Simulation summary

crystal, symmetry, system, theory, result, measured
Cu2SiSe3, Cc, -, DFT-r2SCAN, shear modulus 32 GPa; Young's modulus 83 GPa, -
Li2Ag6Al, P42/mnm, -, DFT-r2SCAN, energy of formation -0.14 eV per atom, -
Sr8Cu7BeF32, Immm, -, r²SCAN+U, energy of formation -3.15 eV per atom, -
ZrNI, R-3m, -, r²SCAN+rVV10, computed band gap 0.96 eV, -
D019 Fe3Sn, P63/mmc, (10-10) surface, RPBE, adsorption energy of O by RPBE -0.019 eV, -
ZnMnFe4O8, F-43m, -, r²SCAN+U, largest atomic moment 4.00 μB; magnetisation 1.14 T; lead of parallel spins over the best other order -113 meV per magnetic atom, "Mn0.5Zn0.5Fe2O4 (alloy, Fd-3m): saturation magnetisation 0.25 T (ceramic)"
Sr3MgTa2O9, P-3m1, -, DFT-HSE06, volume 12.8 Å³ per atom, -
AgZn3GaS5, P1, -, DFT-r2SCAN, energy of formation -0.83 eV per atom, -